Simulation summary

hexagonal Y3NTe3 (space group P-62m) by DFT-PBEsol → volume 27.2 Å³ per atom
monoclinic SnSiS4 (space group C2) by PBEsol+D3 (remark: doubtful: it relaxed to a cell whose proportions differ from the given one's by over 8%) → conduction-band effective mass 0.70 mₑ
Bi2Te2Se, 2D form by LDA+SOC → calculated direct gap E_g,dir 0.466 eV
trigonal Sn6Cu5Co (space group P-3m1), uniaxial ε_[1-100] = +2%, ε_⊥ = 0 by DFT-PBE → avg. NN distance r_NN 2.623 angstrom, shortest Co–neighbor distance in the first coordination shell 2.512 angstrom, largest Co–ligand distance in the first coordination shell 2.671 angstrom
tetragonal Sn2RbCsBr6 (space group P4/mmm) by PET-OMat-S (machine-learned potential) → C44 4.06 GPa
tetragonal Hf2CaBaO6 (space group P4/mmm) by DFT-r2SCAN → volume 14.1 Å³ per atom
BaSrOSe (space group P4/mmm) by DFT-PBE → G_H 30.53 GPa, Young's modulus E in the Hill approximation 75.43 GPa, C11 98.32 GPa, C12 37.43 GPa, C13 18.80 GPa
W2MoN3 (space group P-6m2) by DFT-r2SCAN → electronic density of states near the Fermi level (within about 0.2 eV) 0.536 states/eV per atom
MoS2, sheet, +2.4% biaxial strain in its plane by DFT-PBE → ΔE vs. the undeformed cell 16.41 meV atom⁻¹, mean in-plane stress (σ_xx + σ_yy)/2 (negative in compression) 3.593 N/m
rhombohedral GaLiS2 (space group R3m) by SevenNet-0 (machine-learned potential) → G_H 14.15 GPa, Young's modulus E in the Hill approximation 36.30 GPa, C11 62.77 GPa, C12 30.96 GPa, C13 9.08 GPa, C33 40.88 GPa
orthorhombic GaIn2ScN4 (space group Cmmm), uniaxially strained by +0.75% along [001] by DFT-PBE → volume 12.0 Å³ per atom
Cu3NbSe2S2 (space group Cmm2), +1% biaxial strain in the (001) plane by DFT-r2SCAN → conduction-band effective mass 1.09 mₑ
VW2S3Se3, 2D form by DFT-PBE → net spin moment 0.08 Bohr magnetons per atom
orthorhombic NiPtCo2 (space group Cmmm) by SCAN → net spin moment 1.22 Bohr magnetons per atom
orthorhombic Ge7C (space group Pmn2_1) by r2SCAN+SOC (remark: doubtful: it includes the strain energy of another functional's geometry) → ΔE_f 0.34 eV/atom
tetragonal WSnO5 (space group I4mm) by HSE06@PBE → calculated E_g 4.03 eV
hexagonal HgCsSb (space group P6_3/mmc) by DFT-PBE → calculated E_g 0.00 eV
orthorhombic TaTiO4 (space group Pmn2_1), biaxially strained by -1% in the (100) plane by DFT-PBE → net spin moment 0.10 Bohr magnetons per atom
trigonal SiSe2 (space group P3_121), biaxially strained by -1% in the (0001) plane by DFT-PBEsol → wavenumber of the lowest-lying optical phonon at the Brillouin zone centre (negative if imaginary) 37.16 cm-1
monoclinic Fe4Ba5CO13 (space group Pm) by PBE+U → volume 14.7 Å³ per atom
rhombohedral HfGe5N8 (space group R-3m) by rev-vdW-DF2 → directional harmonic mean hole mass ⟨1/m_h*⟩⁻¹ 0.309 mₑ
trigonal CaGe2 (space group P-3m1) by PET-OMAD-S (machine-learned potential) → wavenumber of the lowest-lying optical phonon at the Brillouin zone centre (negative if imaginary) 155.2 cm-1
orthorhombic Pt2GeSi (space group Pmc2_1) by LAK → electronic density of states near the Fermi level (within about 0.4 eV) 0.223 states/eV per atom
Hg8S7Se (space group P3m1) by SevenNet-l3i5 (machine-learned potential) → C44 11.55 GPa
hcp Sn (space group P6_3/mmc) by DFT (LDA) → electronic density of states near the Fermi level (within about 0.4 eV) 0.566 states/eV per atom
hexagonal NbTaP2 (space group P-6m2), biaxially strained by +2.25% in the (0001) plane by PBEsol+SOC → mean Fermi speed 3.253 10⁵ m/s
triclinic In2AuSb2 (space group P-1), biaxially strained by +1.5% in the (001) plane by DFT-PBEsol → lattice parameter along the a axis 6.599 angstrom, unit-cell edge length b 6.654 angstrom, c-axis length 6.579 angstrom, mass per unit volume 8.893 g/cm3, avg. NN distance r_NN 2.864 angstrom, shortest In–neighbor distance in the first coordination shell 2.869 angstrom
trigonal Bi2Mg4O9 (space group P-3c1) by PET-MAD-S 1.6 (machine-learned potential) → volume 11.5 Å³ per atom
tetragonal Ru2TiTa (space group P4/mmm) by rSCAN (remark: doubtful) → electronic density of states near the Fermi level (within about 0.2 eV) 0.813 states/eV per atom
ZrCo6Ge3Si3 (space group P-6m2), +2% biaxial strain in the (0001) plane by PW91 (remark: doubtful: the average over energy may be far from the value at the Fermi level itself, and can even change the other way) → electronic density of states near the Fermi level (within about 0.4 eV) 0.676 states/eV per atom
hexagonal Al2SeS (space group P-6m2), at the lattice parameters of Ga2SeS by r2SCAN+rVV10 (remark: without LO-TO splitting) → top zone-centre optical mode 484 cm-1
orthorhombic AuK2As (space group Cmcm), biaxially strained by -2% in the (001) plane by DFT-PBEsol → ΔE vs. the undeformed cell 3.753 meV atom⁻¹, mean in-plane stress (negative in compression) -1.052 GPa